YGaAl2N4 in P-42m, Cd substituting for Al, 1 in 8; PBEsol; unit cell dimension a: 4.658 Å; unit-cell edge length c: 4.667 Å; avg. dopant–NN distance (4 neighbors): 2.254 Å; volume change per atom: 2.273 %
TiTaSi2 in R-3m, (11-20) surface, 7.2 Å film; rev-vdW-DF2; average DOS within approximately ±0.2 eV of the Fermi level: 0.797 states/eV per atom
BP, (110) slab, around 11 angstroms thick, outermost phosphorus swapped out for nitrogen; LDA; ionisation energy: 5.2 eV
InGaAlN3 in P3m1, (11-20) surface, 6.6 Å film; PBE+D3; calculated direct gap E_g,dir: 1.167 eV
(110)-oriented ZnSe surface, 8.0 Å thick film; PBE0@PBE; calculated direct gap E_g,dir: 3.638 eV; vs measured: bulk ZnSe (F-43m): band gap 2.82 eV
ZrO2 in Pca21, (100) surface, 10.6 Å film; PBE; ionisation energy: 7.1 eV
Mg2SnSiN4 in I-4, neutral Mg interstitial, 32-atom cell, from the pure elements; PBEsol; defect formation energy: 5.0 eV
(11-20)-oriented CsCd4P3 surface in R-3m, 4.3 Å thick film; r2SCAN+D3(BJ)-ATM; E_surf: 0.5 J/m^2
ordered W0.5Mo0.5S0.5Te1.5 in P3m1, V(S)⁰ defect, 24-atom simulation cell; rVV10; calculated HOMO-LUMO gap: 0.000 eV
Si2P2O in Cmc21; SevenNet-0 (machine-learned potential); modulus of rigidity (Hill average): 21.10 GPa; Young's modulus (Voigt–Reuss–Hill average): 50.78 GPa
(010)-oriented AlBNAs surface in Cm, 6.6 Å thick film; r2SCAN (remark: doubtful: it includes the strain energy of another functional's geometry); E_surf: 0.8 J/m^2
SiC in R3m, Ga(Si) defect, -1% (111) epitaxial strain, dopant fraction 1/16; MACE-MPA-0+D3(BJ) (machine-learned potential); substitutional energy: 1.7 eV
wurtzite InSb in P63mc; PBEsol; E_form: -0.1 eV/atom; vs measured: InSb (F-43m): formation enthalpy -30.5 kJ/mol, or -0.158 eV/atom (298.15 K)
Si6CN7 in Pm, middle pair; PBEsol; E_int of the pair (< 0 for attraction): -0.100 eV
Ga4Al4N4AsP3 in R3m; AM05; average DOS within approximately ±0.4 eV of the Fermi level: 0.092 states/eV per atom
(001)-oriented beta-MoB surface, 4.6 Å thick film; r2SCAN; work function φ: 4.2 eV